Computed values

Br6ISV3 (Cm)
functional: r2SCAN+U+rVV10
magnetisation: 0.24 T

NaO2Pu (C2/c)
functional: r2SCAN
magnetisation: 0.98 T

B6GaRh12 (Im-3)
functional: r2SCAN
magnetisation: 0.12 T
spin polarisation at Fermi level: 2 %

RbTl2NpCl6 (R3)
functional: r2SCAN+rVV10
magnetisation: 0.14 T